DFT results

HSE06-D3(BJ)//r2SCAN+rVV10 gives the reaction O-H* + SiH2(NHtBu)2 → O-SiH2(NHtBu)* + tBuNH2 (first ligand exchange) on amorphous SiO2 with 4.1 OH/nm² (1.45 nm² simulation cell) (remark: r2SCAN+rVV10 missed its lab check on barriers; one patch of a glass that a learned potential made) an activation barrier (from the adsorbed state) of 0.44 eV, a transition-state energy (relative to the separated reactants) of -0.93 eV, a reverse barrier (from the adsorbed products) of 0.59 eV and an overall barrier (largest rise from any state to a later one, desorption included) of 0.59 eV. HSE06-D3(BJ)//r2SCAN+rVV10 predicts that the reaction SiH2(g) + Cl* → SiH2Cl* (insertion in a surface bond) at a surface Si atom on Cl-covered Si(110) (1.25 nm² cell) (remark: not checked against measurements; includes the strain of a crowded layer) has an activation barrier (from the adsorbed state) of 0.38 eV and a reverse barrier of 2.58 eV.